Computed values

With scalar-relativistic ωB97M-V, we obtain for a two-atom system of uncharged Li and Zn in free space (lowest electronic state found, relative to the separate atoms) (remark: not checked against measurements) an interaction energy (2.2 Å apart) of 0.276 eV, an interaction energy (2.4 Å apart) of 0.020 eV and an interaction energy (2.6 Å apart) of -0.093 eV. With harmonic transition-state theory on r²SCAN+rVV10//rev-vdW-DF2, we obtain for the reaction Ru(PhEt)(chd)* → Ru(cyclo[CH2CHCHCHCHCH])(PhEt)* + H* on Ru(10-15) (PhEt: ethylbenzene, chd: 1,3-cyclohexadiene) (remark: the same calculation in rev-vdW-DF2 missed its lab check on barriers; a bond is so stretched that an adsorbate may be little more than its pieces) a log10 of the forward rate constant in s⁻¹ (200 °C) of 10.8, a log10 of the forward rate constant in s⁻¹ (300 °C) of 11.2 and a log10 of the forward rate constant in s⁻¹ (400 °C) of 11.5. With ωB97X-D3(BJ), we obtain for gaseous Ga(OAc)3 (name: tris(acetato)gallium) a zero-point energy of 4.260 eV. With r²SCAN-D4//ωB97X-D3(BJ), we obtain for the gas-phase dissociative ionization e⁻ + Zr(NMe2)2(OH)2 → Zr(NMe2)2(OH)⁺ + OH + 2 e⁻ (remark: not checked against measurements) a thermochemical threshold energy at 0 K of 10.73 eV. With r2SCAN meta-GGA, we obtain for Al self-diffusion along the Σ19 (331)[1-10] symmetric tilt grain boundary in fcc Al (remark: this method missed its lab check; may depend on the cell's width) an activation energy including any defect formation (along [11-6]) of 1.18 eV and an activation energy in the easiest direction minus the bulk's of -0.71 eV. Calculations on the NH2⁺ + RhCl2 + 2e⁻ fragmentation channel of gas-phase RhCl2(NH2) under electron impact with CCSD(T)//ωB97X-D3(BJ) (remark: not checked against measurements; some of this molecule's thresholds have a large triples correction; a ground state's spin is unsure) yield a thermochemical threshold energy at 0 K of 13.44 eV. With rev-vdW-DF2//r²SCAN+rVV10, we obtain for the reaction SiH2* → SiH* + H* (decomposition of an adsorbed fragment; the group's H moves to a surface Si atom that is two bonds from its site) bridging the two atoms of one dimer (Si and Si) on otherwise clean Si(001) 2×1 surface with one P atom in the nearest equivalent outermost-layer site not bonded to the site (2.36 nm² cell) (remark: r2SCAN+rVV10 missed its lab check on barriers) an activation barrier of 0.70 eV and a reverse barrier of 0.86 eV. With DFT-LDA, we obtain for Ba-doped polar orthorhombic ZrO2 (Pca2₁) with Ba on 3.12% of cation sites and charge-compensating vacancies on 1.56% of O sites ((111) film at +2% biaxial strain, one quasi-random Zr31BaO63 cell, lowest unconstrained path found for polarization reversal in 32 formula units) (remark: not checked against measurements) a switching barrier of 30.2 meV per formula unit. Calculations on the gas-phase dissociation Sn(NH2)⁺ → Sn⁺ + NH2 with ωB97M-V//ωB97X-D3(BJ) (remark: not checked against measurements) yield a dissociation energy at 0 K of 3.48 eV. Calculations on the reaction SiH3(g) + H* → SiH4(g) (abstraction by a radical) at a surface Si atom on Si(110) surface with H termination (1.25 nm² cell) with r²SCAN+rVV10 (remark: not checked against measurements) yield a reaction energy (from the separated reactants to the separated products) of -0.51 eV, a reaction energy (from the separated reactants to the adsorbed products, before desorption) of -0.65 eV and a desorption energy of the gaseous product of 0.14 eV. With unimolecular rate theory on ωB97M-V//PBE0-D3(BJ), we obtain for gaseous IrH(PF3)4 (10 Pa in 100 Pa of N2) (remark: this method missed its lab check on main-group rates) a log10 of an upper bound on the total one-step unimolecular decomposition rate in s⁻¹ (100 °C) of -3.2, a log10 of an upper bound on the total one-step unimolecular decomposition rate in s⁻¹ (200 °C) of 1.8, a log10 of an upper bound on the total one-step unimolecular decomposition rate in s⁻¹ (300 °C) of 5.0, a log10 of an upper bound on the total one-step unimolecular decomposition rate in s⁻¹ (400 °C) of 6.4 and a temperature at which an upper bound on the total one-step unimolecular decomposition rate reaches 0.01 s⁻¹ of 120 °C. With a collision-limit estimate on PBE0-D3(BJ), we obtain for the gas-phase reaction [In(OEt)]2 → 2 In(OEt) (remark: not checked against measurements) a log10 of an upper bound on the high-pressure rate constant in s⁻¹ (200 °C) of 2.5, a log10 of an upper bound on the high-pressure rate constant in s⁻¹ (300 °C) of 5.3 and a log10 of an upper bound on the high-pressure rate constant in s⁻¹ (400 °C) of 7.3. Calculations on the Al-H pair (Al(Hf)–H(i)) in monoclinic HfO2 (P21/c) (charge 0, atom: Al with 6 O at 1.87 to 2.18 Å, part of the defect) with PBEsol ΔSCF on r²SCAN geometries (remark: such values missed their lab check, which had only other elements) yield a core-level Al 2p binding-energy shift (relative to Al on Hf's site at charge -1) of 0.21 eV. Calculations on C on O's site in HfZrO4 (Pc) (polar orthorhombic phase, Hf and Zr in alternate (001) planes, charge +3, spin 1/2, on the O site with 2 Hf and 2 Zr at a mean 2.19 Å, about C1 symmetry, nucleus: O with 1 C at 1.39 Å, 2 Zr at 2.19 to 2.34 Å and 1 Hf at 2.25 Å, 1.39 Å from the atom with the most spin) with HSE06 hybrid DFT yield a principal ¹⁷O hyperfine value (smallest in size) of 2.96 MHz, a principal ¹⁷O hyperfine value (middle in size) of 5.21 MHz, a principal ¹⁷O hyperfine value (largest in size) of -37.7 MHz and a core-polarization part of the isotropic ¹⁷O hyperfine coupling of 9.70 MHz. With r²SCAN+rVV10, we obtain for tricarbonyl(cycloheptatriene)molybdenum adsorbed on a full inhibitor layer of butylphosphonic acid (bound by BuPO3H2 → PC4H10O3* + ½ H2; 5.9 per nm²), less one molecule per cell, on clean (110) facet of Mo (1.54 nm² cell) (remark: not checked against measurements; the reference layer relaxed to a lower form) a molecular adsorption energy (negative if bound) of -0.58 eV. Calculations on B3NiW3 (Cmcm) (r2SCAN structure, axes a < b < c) with LAK yield a mean Fermi velocity of 5.44 ×10⁵ m/s. Calculations on the As-H pair (As(N)–H(i)) in GaN (in its lowest form at each charge) with DD-r²SCAN (remark: not checked against measurements) yield a transition level above valence band (+1/-1) of 2.87 eV, a pressure coefficient of the transition level's height above the valence band (+1/-1) of -3 meV/GPa and a pressure coefficient of the transition level's depth below the conduction band (+1/-1) of 41 meV/GPa. Calculations on interstitial Cl in a-InGaZnO4 at a reduced density of 5.53 g/cm³ (charge -1, as a chloride ion, with Cl bonded to Zn at 2.27 Å, Zn at 2.49 Å) with r2SCAN meta-GGA (remark: a learned potential made the glass) yield a highest harmonic wavenumber of the defect's atoms, with the host held of 258 cm-1 and a Bader charge of that Cl of -0.66 e. Calculations on diffusion of interstitial Cl in cubic AsB (F-43m) (path: the lowest for long-range travel, charge +1) with HSE06 hybrid DFT (remark: not checked against measurements) yield a lowest principal value of the saddle's elastic dipole less the ground state's orientation average (positive if it expands the crystal) of -5.5 eV, a middle principal value of the saddle's elastic dipole less the ground state's orientation average (positive if it expands the crystal) of -4.1 eV and a highest principal value of the saddle's elastic dipole less the ground state's orientation average (positive if it expands the crystal) of 14.9 eV. Calculations on OH⁻-induced Si–O bond scission in Si(OSiH3)(CH3)2–OSiH3 (low-k OSG cluster model) in aqueous solution (3 further explicit waters, etchant at 1 mol/L, associative path) with ωB97M-V/SMD//B3LYP-D4 (remark: this method missed its lab check) yield an electronic energy of the reactant complex relative to the separated reactants of -29.8 kJ/mol, an electronic energy of the first transition state relative to the separated reactants (Si-O forms) of -10.4 kJ/mol, an electronic energy of the intermediate relative to the separated reactants (adduct) of -40.9 kJ/mol, an electronic energy of the second transition state relative to the separated reactants (Si-O breaks) of -28.9 kJ/mol and an electronic energy of the product complex relative to the separated reactants of -70.9 kJ/mol. With r²SCAN ΔSCF on r²SCAN+rVV10 geometries, we obtain for a surface Ta atom (bonded to 5 N, and to N of the adsorbate; 0.5 Å below the adsorbate-free surface's top heavy atom) beside reacted SiMe3(NMe2) (split into C3H9Si (on N) and C2H6N (on Ta)) on clean (100) facet of the cubic polymorph of TaN (distorted structure) (coverage 0.65 per nm²) (remark: its lab check passed, but had no case like this; the thin slab distorts; the surface is metastable, as it has a lower form; the slab is probably too thin, so it may be 0.4 eV off; other products may be lower) a core-level Ta 4f7/2 binding-energy shift (relative to the substrate's own line) of -0.15 eV, an initial-state part of the Ta 4f7/2 shift (relative to the substrate's own line) of -0.25 eV and a final-state (screening) part of the Ta 4f7/2 shift (relative to the substrate's own line) of 0.10 eV. Calculations on BF3 adsorbed on a β-Si3N4(0001) surface terminated with 6.0 NH2 nm⁻² and 6.0 NH nm⁻² (coverage 0.67 per nm², intact) with rev-vdW-DF2//r²SCAN+rVV10 (remark: not checked against measurements) yield an adsorption energy (negative if bound) of -1.34 eV. Calculations on the gas-phase reaction Si(CH3)3(OC(CH3)(CHC(CH3)(O))) → Hacac + Si(CH2)(CH3)2 (Hacac: acetylacetone (enol)) with ωB97M-V//PBE0-D3(BJ) (remark: this method missed its lab check on main-group barriers) yield an activation enthalpy at 298 K (one step) of 296.9 kJ/mol. Calculations on a Si dangling bond (backed by three N) near the interface of Si3N4 on the polar faces of Al0.25Ga0.75N (1.0 Å into the amorphous Si3N4 from interface 2, the N face, (000-1), of Al0.25Ga0.75N against Si3N4, total charge +1, reaction: Si-H + H on an anion → bare Si + H2) with HSE06 hybrid DFT (remark: one path at one site in one model; the bonds that change differ from those named; not checked against measurements) yield a forward barrier of 1.87 eV.